DFT results

trigonal MgZn3S2Se2 [P3m1], uniaxial strain ε = +3% along [1-100]
functional: rSCAN
harmonic average of the effective mass of holes over crystal directions: 0.471 m_0
strain energy: 4.616 meV atom⁻¹
uniaxial stress (+ tensile, − compressive): 2.270 GPa

Sc2InGaO6 [R3], +3% uniaxial strain along [1-100], other dimensions held
functional: DFT (PBEsol)
remark: doubtful
harmonic average of the effective mass of holes over crystal directions: 1.936 m_0

Ba3ZrTi2O9 [Pmm2], at 6 GPa
functional: DFT (PBE)
remark: doubtful
harmonic average of the effective mass of holes over crystal directions: 1.199 m_0

HfSi3C4 [P3m1], at 20 GPa
functional: GFN1-xTB (tight binding)
remark: doubtful
harmonic average of the effective mass of holes over crystal directions: 3.597 m_0

monoclinic RbK5Br6 [C2/m]
functional: DFT (PBEsol)
harmonic average of the effective mass of holes over crystal directions: 1.269 m_0
G_H: 8.00 GPa
aggregate Young's modulus Y (VRH): 20.47 GPa

monoclinic ordered LiCl0.75Br0.25 [C2/m]
functional: PBEsol+D3(BJ)
remark: doubtful
harmonic average of the effective mass of holes over crystal directions: 1.025 m_0

monoclinic ordered Si0.5Ge0.5O2 [P21]
functional: DFT (PBE)
remark: doubtful
harmonic average of the effective mass of holes over crystal directions: 3.586 m_0

orthorhombic SnGe3Si2N8 [Imm2], (001) biaxial strain, ε = +1%
functional: DFT (PBEsol)
remark: doubtful
harmonic average of the effective mass of holes over crystal directions: 0.962 m_0

orthorhombic RbV2O5 [Pmmn]
functional: r2SCAN meta-GGA
remark: doubtful
harmonic average of the effective mass of holes over crystal directions: 4.838 m_0

cubic magnesium titanate [Pm-3m]
functional: DFT (PBEsol)
remark: doubtful
harmonic average of the effective mass of holes over crystal directions: 1.397 m_0

oldhamite (calcium sulfide), +1.5% biaxial strain in (001), no Poisson relaxation
functional: r2SCAN meta-GGA
harmonic average of the effective mass of holes over crystal directions: 0.537 m_0

rhombohedral Sr3Bi2O8 [R-3m], fixed Sr3V2O8 cell
functional: DFT (PBE)
harmonic average of the effective mass of holes over crystal directions: 0.554 m_0

orthorhombic GeTiO4 [Cmmm]
functional: DFT (PBE)
harmonic average of the effective mass of holes over crystal directions: 1.766 m_0
G_H: 118.4 GPa
aggregate Young's modulus Y (VRH): 299.1 GPa
Hill-averaged Poisson ratio: 0.264
v_L (polycrystal): 8.611 km s⁻¹

rock salt strontium sulfide, at p = 1.5 GPa
functional: TASK
harmonic average of the effective mass of holes over crystal directions: 0.639 m_0

HfZrSi2O8 [I-4m2]
functional: DFT (PBE)
harmonic average of the effective mass of holes over crystal directions: 2.485 m_0

monoclinic ordered Hf0.25Ti0.75O2 [Cm], (001) biaxial strain, ε = -1.5%
functional: GFN1-xTB (tight binding)
remark: doubtful
harmonic average of the effective mass of holes over crystal directions: 3.420 m_0